Calculated properties

Compound; System; Method; Remark; Φ (with adsorbate) [eV]
clean Cu(110) surface; adsorbed product of the step SiH4 → SiH3* + H*, coverage 0.93 per nm²; r2SCAN on r2SCAN+rVV10 geometries; the product may have lower forms; 4.53